Simulation summary

Formula, Symmetry, Method, Mass-specific isochoric heat capacity at 298 K [J/g·K]
ZnCo2F6, P-31m, r2SCAN+U, 0.647
collinsite (Ca2Mg(PO4)2·2H2O), -, DFT-r2SCAN, 0.828